Calculated properties

Within GGA-PBEsol, ordered AgI₀.₇₅Br₀.₂₅ in I4̄2m (remark: doubtful) is found to have a mean electronic relative permittivity of 5.422 and a long-wavelength refractive index (mean over directions) of 2.329.
Br1 Cd1 Cl2 K1 in P4/mmm was studied in GAM, where its mean electronic relative permittivity equals 3.155, its long-wavelength refractive index (mean over directions) equals 1.776 and its birefringence (extraordinary less ordinary index) equals 0.070.
Within GGA-PBEsol, ordered Al₀.₅In₀.₅N in P4̄m2 (remark: doubtful) is found to have a mean electronic relative permittivity of 6.338 and a long-wavelength refractive index (mean over directions) of 2.518.
Cl4 Cu1 Sc1 in I4̄ was studied in HLE16, where its mean electronic relative permittivity equals 2.932, its long-wavelength refractive index (mean over directions) equals 1.712 and its birefringence (extraordinary less ordinary index) equals 0.098.
Ba1 Li2 Na2 P2 in R3̄m was studied in SG4 (remark: doubtful), where its mean electronic relative permittivity equals 8.358 and its long-wavelength refractive index (mean over directions) equals 2.891.
Cd1 Mg1 O3 Zn1 in Imm2 was studied in GGA-PBEsol (remark: doubtful), where its mean electronic relative permittivity equals 4.988, its mean lattice thermal conductivity at 300 K equals 17.25 W/(m K), its mean lattice thermal conductivity at 300 K with a single isotope of each element equals 18.21 W/(m K) and its long-wavelength refractive index (mean over directions) equals 2.233.
Within AM05, ordered Mg₀.₅Zn₀.₅S in Pmc2₁ is found to have a mean electronic relative permittivity of 4.873 and a long-wavelength refractive index (mean over directions) of 2.208.
F6 Fr3 Y1 in I4/m was studied in r²SCAN+D3(BJ), where its mean electronic relative permittivity equals 2.280, its long-wavelength refractive index (mean over directions) equals 1.510 and its birefringence (extraordinary less ordinary index) equals 0.012.
Cd1 S1 in P4₂/mnm was studied in r²SCAN, where its mean electronic relative permittivity equals 5.163 and its long-wavelength refractive index (mean over directions) equals 2.272. In the lab, Cd1 S1 (P63mc) shows an electronic permittivity of 5.3. In the lab, Cd1 S1 (greenockite, P63mc) shows a refractive index of 2.506 (at 589 nm, anisotropic crystal).
Within AM05, ordered Na₀.₂₅Li₀.₇₅Cl in Imm2 is found to have a mean electronic relative permittivity of 2.459 and a long-wavelength refractive index (mean over directions) of 1.568.
tetragonal KNbO₃ (uniaxial strain ∥ [001]: +1%) was studied in HLE16, where its mean electronic relative permittivity equals 5.362, its long-wavelength refractive index (mean over directions) equals 2.316 and its birefringence (extraordinary less ordinary index) equals -0.397. In experiments on unstrained KNbO3 (Amm2), the electronic permittivity is 4.5 (single crystal, at 1060 nm, square of refractive index at 1.06 um), the refractive index is 2.3 and the size of the birefringence is 0.1478 (single crystal).
Ge1 Hf1 O4 in I4₁/amd was studied in r²SCAN, where its mean electronic relative permittivity equals 3.995, its long-wavelength refractive index (mean over directions) equals 1.999 and its birefringence (extraordinary less ordinary index) equals 0.104.
F1 Ga1 O4 W1 in P4/nmm was studied in GGA-PBEsol, where its mean electronic relative permittivity equals 3.365, its long-wavelength refractive index (mean over directions) equals 1.834 and its birefringence (extraordinary less ordinary index) equals -0.129.
ordered Mg₀.₇₅Cd₀.₂₅Se in Cmmm was studied in GGA-PBEsol (remark: doubtful), where its mean electronic relative permittivity equals 7.748, its mean lattice thermal conductivity at 300 K equals 3.160 W/(m K), its mean lattice thermal conductivity at 300 K with a single isotope of each element equals 3.190 W/(m K) and its long-wavelength refractive index (mean over directions) equals 2.784.
Within EV93, TiSiO4 in Cmmm (remark: doubtful) is found to have a mean electronic relative permittivity of 5.516 and a long-wavelength refractive index (mean over directions) of 2.349.
Bi1 Ca1 O6 Sb1 Ti1 in R3 was studied in r²SCAN+D3(BJ)-ATM, where its mean electronic relative permittivity equals 5.434, its long-wavelength refractive index (mean over directions) equals 2.331 and its birefringence (extraordinary less ordinary index) equals -0.143.